According to hybrid DFT (HSE06), Y4Ir3Au (P4/mmm) has a calculated E_gap of 0.0 eV.

At the LAK level, Ca6TaSO7 (No. 216) shows a density of electronic states g(E) within roughly 0.4 eV on either side of the Fermi level of 0.324 states/eV per atom.